Calculated properties

1. BaIrSiO6 in P312, uniaxial strain ε = +1% along [11-20]: HSE06 hybrid DFT net spin moment 0.33 μB/atom
2. intermetallic TiCu3 in Pm-3m: HISS net spin moment 0.65 μB/atom
3. nickel tin oxide Ni2SnO4 in Fd-3m, at the lattice parameters of Ni2GeO4: HSE06 hybrid DFT net spin moment 0.57 μB/atom
4. intermetallic Pt2Rh3Au4 in Fmm2: BEEF-vdW net spin moment 0.33 μB/atom
5. intermetallic VFePtPd in I-4m2: DFT-LDA (remark: doubtful) net spin moment 0.36 μB/atom
6. intermetallic NbNiCuAl in F-43m, at the lattice parameters of ZrNiCuAl: DFT (PBEsol) net spin moment 0.00 μB/atom
7. barium scandium ruthenium oxide Ba2ScRuO6 in Fm-3m: DFT (PBEsol) (remark: not the ground state) net spin moment 0.27 μB/atom
8. CrTiSi3C5 in P3m1, -1% biaxial strain in the (0001) plane: DFT (PBEsol) net spin moment 0.20 μB/atom
9. intermetallic Co4PtNi in P6/mmm, pressure: 3 GPa: DFT-LDA net spin moment 1.31 μB/atom
10. hafnium vanadium nitride HfV3N2 in Amm2, at the lattice parameters of HfZr3N2: DFT (PBEsol) net spin moment 0.14 μB/atom
11. ZrV2S4Se2 in P-3m1: vdW-DF2 net spin moment 0.23 μB/atom
12. Mn4S3Se in Cm, at the lattice parameters of Cd4S3Se: TASK net spin moment 2.50 μB/atom